First-principles data

Within DFT (PBE), Sn3STe2 [P-3m1] (on the lattice of Pb3STe2) is found to have a VRH shear modulus G of 21.88 GPa, a Hill Young's modulus E$_{H}$ of 53.19 GPa, an elastic stiffness coefficient c$_{11}$ of 57.28 GPa, an elastic stiffness coefficient c$_{12}$ of 17.46 GPa, an elastic stiffness coefficient c$_{13}$ of 19.54 GPa and an elastic stiffness coefficient c$_{33}$ of 52.60 GPa.